{"compound": "(0001) Mo2W3 surface", "space_group": "R-3m", "system": "9.1 Å thick layer", "method": "WC", "remark": "doubtful: it includes the strain energy of another functional's geometry", "surface energy γ [J/m²]": 3.88}
{"compound": "(100) Co2PtW surface", "space_group": "I-4m2", "system": "9.1 Å thick layer", "method": "r²SCAN+rVV10", "net magnetic moment μ [μB per atom]": 0.73}